Calculations on Mo<sub>2</sub>Pt<sub>3</sub>Pd [Pmm2, #25] (+2% biaxial strain in the (001) plane, other dimensions held) with PET-MAD-S 1.6 (machine-learned potential) yield an energy relative to the unstrained cell of 19.76 meV/atom and a mean in-plane stress, positive in tension of 10.04 GPa.
With PET-OMat-S (machine-learned potential), we obtain for titanium orthosilicate [Cmmm, #65] (+1.6% biaxial strain in the (010) plane) (remark: without LO-TO splitting) a highest zone-center phonon frequency of 807 cm⁻¹.
With GGA-PBE, we obtain for ordered InSe<sub>0.5</sub>S<sub>0.5</sub> [Pmn2<sub>1</sub>, #31] a volume of 27.3 Å³ per atom.
Calculations on ordered Al<sub>0.5</sub>In<sub>0.5</sub>P [P3m1, #156] with LDA (remark: doubtful: it includes the strain energy of another functional's geometry) yield a formation energy of -0.20 eV per atom.
With GGA-PBEsol, we obtain for WNi<sub>2</sub>Al [Fm-3m, #225] a density of 10.89 g/cm³, a mean distance to the nearest neighbour of 2.533 Å, a lattice constant a of 5.849 Å and a mean distance from the W site to its 8 nearest neighbours of 2.533 Å.
Calculations on InGa<sub>2</sub>N<sub>3</sub> [Cm, #8] (-3% biaxial strain in the (001) plane, other dimensions held) with PET-OMAD-S (machine-learned potential) yield an energy relative to the unstrained cell of 28.12 meV/atom and a mean in-plane stress, positive in tension of -12.64 GPa.
With WC, we obtain for HfSiC2 [P63mc] a volume of 13.2 Å³ per atom.
With HSE06@PBE, we obtain for Al3As2Sb [Cm] (+3% biaxial strain in the (001) plane, other dimensions held) a computed smallest direct gap of 1.752 eV.
Calculations on GaGe<sub>2</sub>SbTe<sub>5</sub> [P3m1, #156] with rev-vdW-DF2 yield a density of states within about 0.2 eV of the Fermi level of 0.299 states/eV per atom.
Calculations on Al<sub>3</sub>PAsSb [Cm, #8] (+1.5% biaxial strain in the (001) plane) with GGA-PBEsol yield a longest distance from As to its first shell of neighbours of 2.493 Å and a strain normal to the (001) plane of -1.266 %.
With PBE+D3(BJ), we obtain for WVS4 [P-6m2, hexagonal] a formation energy of -0.98 eV per atom.
With rSCAN, we obtain for TiZr<sub>2</sub>Ta<sub>5</sub>Si<sub>4</sub> [Cmm2, #35] (-2% uniaxial strain along [010]) a density of states within about 0.4 eV of the Fermi level of 0.551 states/eV per atom.
With LDA, we obtain for CdSnO2 [P4mm] a hole mass (harmonic mean over directions) of 0.841 m_e.
Calculations on ordered Mg<sub>0.5</sub>Zn<sub>0.5</sub>O [P3m1, #156] (+0.5% biaxial strain in the (0001) plane) with optB88-vdW yield an energy relative to the unstrained cell of 0.416 meV/atom and a mean in-plane stress, positive in tension of 1.065 GPa.
Calculations on a freestanding sheet of BiSbSeTe<sub>2</sub> with PBE0@PBE (remark: doubtful) yield an electron affinity of 4.02 eV.
With WC, we obtain for brownmillerite Sr<sub>2</sub>In<sub>2</sub>O<sub>5</sub> [Ima2, #46] a computed smallest direct gap of 0.992 eV.
With PBEsol+D3(BJ), we obtain for ordered In<sub>0.5</sub>Ga<sub>0.5</sub>Sb [P3m1, #156] a volume of 31.0 Å³ per atom.
Calculations on ordered W<sub>0.5</sub>Mo<sub>0.5</sub>Se<sub>2</sub> [P-6m2, #187] (+3.6% biaxial strain in the (0001) plane) with PBE+D3(BJ) yield an energy relative to the unstrained cell of 33.27 meV/atom and a mean in-plane stress, positive in tension of 7.167 GPa.
Calculations on ordered CdS$_{0.125}$Se$_{0.125}$Te$_{0.75}$ [Pmm2] (under biaxial strain of +0.5% in the (100) plane) with PET-OMAD-S (machine-learned potential) yield a volume of 32.3 Å³ per atom.
Calculations on Pb<sub>2</sub>TiNbO<sub>6</sub> [P4/mmm, #123] (-4.5% uniaxial strain along [110]) with GGA-PBEsol yield a density of states within about 0.2 eV of the Fermi level of 0.230 states/eV per atom and a uniaxial stress, positive in tension of -9.032 GPa.
With GGA-PBEsol, we obtain for ordered Hf<sub>0.25</sub>Ti<sub>0.75</sub>O<sub>2</sub> [Cmmm, #65] (+1% biaxial strain in the (001) plane) an energy relative to the unstrained cell of 2.233 meV/atom and a mean in-plane stress, positive in tension of 3.585 GPa.
With GGA-PBE, we obtain for In3GaSb4 [Cm] a density of 5.368 g/cm³, a mean distance to the nearest neighbour of 2.786 Å, a lattice constant a of 17.12 Å, a lattice constant b of 4.609 Å, a lattice constant c of 7.975 Å and a β of the conventional cell of 117.7 °.
Calculations on ordered Mo<sub>0.5</sub>W<sub>0.5</sub>O<sub>3</sub> [P4mm, #99] (-1.5% uniaxial strain along [100]) with PET-MAD-S 1.6 (machine-learned potential) yield an energy relative to the unstrained cell of 2.094 meV/atom and a uniaxial stress, positive in tension of -3.155 GPa.
With GGA-PBE, we obtain for KO<sub>4</sub>Br [I4<sub>1</sub>/a, #88] a mean electron effective mass of 0.86 electron masses.
Calculations on Bi<sub>4</sub>Mn<sub>3</sub>FeO<sub>12</sub> [R3, #146] with PBE+U yield a net magnetic moment of 0.35 μB per atom.
Calculations on Al<sub>3</sub>BN<sub>2</sub>As<sub>2</sub> [Pmm2, #25] with SevenNet-0 (machine-learned potential) (remark: doubtful: it relaxed to a cell whose proportions differ from the given one's by over 8%) yield a volume of 13.7 Å³ per atom.
Calculations on RuCu<sub>4</sub>Al<sub>7</sub> [Pmmm, #47] with GGA-PBE yield a volume of 16.2 Å³ per atom.
Calculations on AlBNP [P-6m2, #187] (+2% uniaxial strain along [11-20]) with CHGNet 0.3.0+D3(BJ) (machine-learned potential) yield an energy relative to the unstrained cell of 0.270 meV/atom and a uniaxial stress, positive in tension of 2.920 GPa.
With revTPSS, we obtain for SbTe [Fm-3m] a computed band gap of 0.00 eV.
With GGA-PBE, we obtain for GaAl<sub>2</sub>AsSb<sub>2</sub> [P3m1, #156] a bulk modulus of 52 GPa.
With GGA-PBEsol, we obtain for Li<sub>2</sub>AgF<sub>6</sub> [P4<sub>2</sub>/mnm, #136] a lattice constant a of 4.726 Å, a lattice constant c of 9.016 Å, a density of 3.888 g/cm³ and a mean distance to the nearest neighbour of 1.921 Å.
Calculations on CdZn<sub>2</sub>S<sub>2</sub>Te [Imm2, #44] (on the lattice of MgZn2S2Te) with HSE06@PBE yield a computed band gap of 1.35 eV.